Simulation summary

MgAu4CuAl2 intermetallic (R-3m) | PET-OMAD-S (machine-learned potential) | single-crystal elastic constant C44 20.27 GPa | Poisson's ratio (Voigt–Reuss–Hill average) 0.413 | polycrystalline P-wave velocity 3.491 km s⁻¹ | transverse sound velocity vt of the polycrystalline aggregate 1.345 km s⁻¹ | Debye temperature from elastic wave velocities 181.5 K
Ca2MgInO (calcium magnesium indium oxide) (P4/mmm) | DFT-PBEsol | average volume per atom 20.3 A^3/atom
Sc5RuAl4 (P4/mmm) | DFT-PBEsol | single-crystal elastic constant C33 104.3 GPa | single-crystal elastic constant C44 88.80 GPa | Poisson's ratio (Voigt–Reuss–Hill average) 0.263 | polycrystalline P-wave velocity 6.446 km s⁻¹ | transverse sound velocity vt of the polycrystalline aggregate 3.654 km s⁻¹ | Debye temperature from elastic wave velocities 460.6 K
Zr2Sn3S7Se3 (Cm), sheet, 2-layer-thick film | r2SCAN+D3(BJ) | cleavage energy Ecl 0.33 J m⁻²
(0001) ordered Sn0.5Ge0.5 surface (P63/mmc), H-capped slab of thickness 14.1 Å | HSEsol (remark: doubtful: this k-mesh is coarse for a metal) | electron affinity 4.30 eV
K2AgAuZrTe4 (C222) | DFT-HSE06 | average volume per atom 34.0 A^3/atom
NaAgTeI6 (R3) | r2SCAN+rVV10 | average volume per atom 36.9 A^3/atom
HfPtSi (Pnma), Fe substituting for Si, 1 in 8 | PBEsol+SOC (remark: doubtful: the moment doesn't fit the electron count, so bands are partly filled on this k-mesh) | M_tot per cell 1.731 μB | largest single-site spin moment (m_max) 1.792 μB | max. abs. orbital moment on a single atom 0.072 μB
CaRhGa3 intermetallic (I4mm), neutral Ga_Rh defect, simulation box of 25 atoms | DFT-HSE06 | density of states within about 0.4 eV of the Fermi energy 0.363 states/eV per atom
(10-10) Cr3Fe3GeAs2 surface (P-62m), 20.4 Å thick film | DFT-HSE06 (remark: doubtful: it includes the strain energy of another functional's geometry) | specific surface energy 0.58 J m⁻²
Hf5ZrN4O6 (Cm), F_O defect (site 2 of 6), 8.33% F-doped | DFT-r2SCAN | lattice constant a 10.48 angstrom | unit cell dimension b 4.073 angstrom | lattice parameter c 10.57 angstrom | mean dopant-site bond length (CN = 3) 2.263 angstrom | relative change in mean atomic volume 0.698 %
Zr5NiSb3 (P63/mcm), Zn substituting for Ni, 1 in 4 | DFT-r2SCAN | lattice constant a 8.614 angstrom | lattice parameter c 5.811 angstrom | mean dopant-site bond length (CN = 8) 2.777 angstrom | relative change in mean atomic volume 0.445 %